Computed values

tetragonal ordered In₀.₇₅Ga₀.₂₅Te (space group I422), +4.5% isotropic strain within the (001) plane by DFT (PBE) -> lattice strain Δd/d0 of the (001) planes -1.860 %
cubic iridium monosilicide (IrSi) (space group Pm3̄m) by SCAN -> density of states within about 0.2 eV of the Fermi energy 1.061 states/eV per atom
rhombohedral Ga₅P₂As₂Sb (space group R3m), +3% isotropic strain within the (0001) plane by GFN1-xTB (tight binding) -> strain energy 15.98 meV atom⁻¹, average of the two in-plane principal stresses (tension taken as positive) 3.323 GPa
rhombohedral sodium yttrium fluoride (NaYF₄) (space group R3̄m) by DFT (LDA) -> unit-cell parameter a 3.833 Å, lattice parameter c 18.22 Å, density 4.038 g/cc, average nearest-neighbor distance ⟨dNN⟩ 2.217 Å, shortest F–neighbor distance in the first coordination shell 2.117 Å, distance from F to its farthest first-shell neighbor 2.718 Å [observed: NaYF4 (β, fluorite structure, Fm-3m): density 3.87 g/cm³ (298 K)]
monoclinic CdZn₂SeTe₂ (space group Cm), lattice parameters set to CdZn₂STe₂ values by DFT (r2SCAN) -> lowest optical-branch frequency at the BZ center (negative for an imaginary mode) 40.27 cm^-1
trigonal Cu₂MgHfSe₄ (space group P3̄m1) by PET-OMat-S (machine-learned potential) -> ΔEf -0.58 eV per atom
orthorhombic ordered Mg₀.₅Zn₀.₅O (space group Amm2) by DFT (PBEsol) -> cell volume per atom 9.5 Å³/atom
monoclinic PbCd₆HgSe₈ (space group Pm), +1% isotropic strain within the (001) plane by DFT (PBEsol) -> unit-cell parameter a 7.595 Å, cell length b 4.384 Å, lattice parameter c 14.30 Å, density 5.979 g/cc, average nearest-neighbor distance ⟨dNN⟩ 2.661 Å, shortest Se–neighbor distance in the first coordination shell 2.635 Å
rhombohedral BiAsSe₂Te (space group R3m), lattice parameters set to BiSbSe₂Te values by PBE+D3(BJ) -> calculated smallest valence-to-conduction band gap at the same k-point 0.440 eV
cotunnite-type strontium hydride by DFT (PBEsol) -> static k value 10.0
tetragonal ordered Mg₀.₂Zn₀.₈O (space group I4̄m2) by rigid-ion Morse (force field) -> lowest optical-branch frequency at the BZ center (negative for an imaginary mode) 92.72 cm^-1
CrB-type ThRh by DFT (r2SCAN) -> density of states within about 0.2 eV of the Fermi energy 0.576 states/eV per atom, average band velocity magnitude at EF 6.061 10⁵ m/s, VRH shear modulus G 22.07 GPa, E_Hill 62.36 GPa, Poisson's ratio νH in the Hill approximation 0.413, vL (polycrystal) 3.523 km s⁻¹
Cd3HgSTe3 (space group Pm), -0.5% biaxial strain in the (100) plane by DFT (PBEsol) -> distance from S to its farthest first-shell neighbor 2.636 Å, lattice strain Δd/d0 of the (100) planes 0.413 %
Li2Cl3 (space group R-3c), on the lattice of Ag2Cl3 by DFT (LDA) -> calculated band gap 0.00 eV
Sn2Si4C3Ge3 (space group P3m1), +2.4% biaxial strain in the (0001) plane by DFT (LDA) -> density of states within about 0.4 eV of the Fermi energy 0.176 states/eV per atom
Ni2Ge (space group Pnma), -3% biaxial strain in the (100) plane by DFT (PBE) -> density of states within about 0.4 eV of the Fermi energy 0.431 states/eV per atom, strain energy 15.97 meV atom⁻¹, average of the two in-plane principal stresses (tension taken as positive) -5.960 GPa
orthorhombic GeHfO₄ (space group Cmmm) by DFT (PBEsol) -> hole effective mass mh* harmonically averaged over directions 1.650 mₑ, VRH shear modulus G 115.8 GPa, E_Hill 297.1 GPa, Poisson's ratio νH in the Hill approximation 0.283, vL (polycrystal) 6.922 km s⁻¹
monoclinic Zr₂Ti₂CoPt (space group C2/m) by PET-OMat-S (machine-learned potential) -> cell volume per atom 17.2 Å³/atom
zinc-blende HgSe (space group F-43m), +4.5% biaxial strain in the (001) plane by Stillinger-Weber (force field) -> lowest optical-branch frequency at the BZ center (negative for an imaginary mode) 205.7 cm^-1
tetragonal AuIn (space group P4/mmm), under uniaxial strain of +3% in the [001] direction, other dimensions fixed by DFT (PBE) (remark: doubtful) -> average band velocity magnitude at EF 11.04 10⁵ m/s
orthorhombic MnFeCo₂Ni₄ (space group Pmm2) by DFT (PBEsol) -> ΔEf -0.04 eV per atom
tetragonal LaMn₄Zn₈ (space group I4/mmm) by DFT (PBEsol) -> cell volume per atom 15.1 Å³/atom
rhombohedral Zn₂SnGeO₆ (space group R3) by DFT (PBE) (remark: doubtful) -> mean clamped-ion dielectric constant 5.024
monoclinic Zr₂VN₃ (space group C2/m), +1% isotropic strain within the (001) plane by DFT (PBEsol) -> density of states within about 0.4 eV of the Fermi energy 0.458 states/eV per atom, max. atomic spin moment ms 1.429 μB, strain energy 3.692 meV atom⁻¹, average of the two in-plane principal stresses (tension taken as positive) 5.576 GPa
orthorhombic Lu₂FeCoC₂ (space group Pmmm), +1.2% isotropic strain within the (100) plane by DFT (PBEsol) -> cell volume per atom 14.1 Å³/atom
tetragonal Ca₃MgO₄ (space group P4/mmm) by DFT (PBEsol) -> elastic constant C33 236.5 GPa, elastic constant C44 83.50 GPa, Poisson's ratio νH in the Hill approximation 0.216, vL (polycrystal) 8.241 km s⁻¹, transverse sound velocity vt of the polycrystalline aggregate 4.961 km s⁻¹, elastic-constant Debye temperature TD 700.8 K
CdZnTe2 (space group P-4m2), -1.2% biaxial strain in the (110) plane by bond-order (force field) -> strain energy 1.960 meV atom⁻¹, average of the two in-plane principal stresses (tension taken as positive) -0.862 GPa
Cu7Ni (space group Fm-3m), -1.6% biaxial strain in the (001) plane by DFT (PBEsol) -> density 9.440 g/cc, average nearest-neighbor distance ⟨dNN⟩ 2.471 Å, shortest Ni–neighbor distance in the first coordination shell 2.471 Å, distance from Ni to its farthest first-shell neighbor 2.518 Å, lattice strain Δd/d0 of the (001) planes 2.155 %
tetragonal CaSnF₄ (space group P4/nmm) by PBE+D3(BJ) -> ΔEf -3.04 eV per atom
molybdenum(IV) sulfide (MoS₂), free-standing 2D crystal, uniaxial strain of +3% parallel to the shortest primitive vector, no Poisson relaxation by PW91 (remark: doubtful: the k-points may have missed a band edge, or a crossing of bands) -> electron affinity χ 4.63 eV
trigonal SnReSSe₃ (space group P3m1), -1% isotropic strain within the (0001) plane by PBE+D3(BJ) -> cell volume per atom 21.4 Å³/atom
trigonal GaAl₄BN₆ (space group P3m1) by DFT (PBE) -> calculated smallest valence-to-conduction band gap at the same k-point 3.679 eV